First-principles data

Ba2SiSe2S3 [Cm] / DFT-LDA (remark: doubtful: it includes the strain energy of another functional's geometry) / formation energy referenced to the Cm phases of Ba2SiSe5 and Ba2SiS5: -19.19 meV per atom